Computed values

[an estimate of Ce³⁺'s light (r2SCAN+U ΔSCF and a learned potential's force constants)] BaSr₂AlO₄F (I4/mcm): estimated Stokes shift of Ce³⁺ = 0.12 eV, estimated width of each of Ce³⁺'s two emission bands at 300 K = 139 meV
[an estimate of Ce³⁺'s light (r2SCAN+U ΔSCF and a learned potential's force constants)] CaAlSiN3 (Cc): estimated Stokes shift of Ce³⁺ = 0.35 eV, estimated width of each of Ce³⁺'s two emission bands at 300 K = 238 meV
[an estimate of Ce³⁺'s light (r2SCAN+U ΔSCF and a learned potential's force constants)] LaYI₂Cl₄ (R32): estimated Stokes shift of Ce³⁺ = 0.10 eV, estimated width of each of Ce³⁺'s two emission bands at 300 K = 121 meV
[an estimate of Ce³⁺'s light (r2SCAN+U ΔSCF and a learned potential's force constants)] CaLa2Gd2MgSi2O12 (I41/acd): estimated Stokes shift of Ce³⁺ = 0.45 eV, estimated width of each of Ce³⁺'s two emission bands at 300 K = 283 meV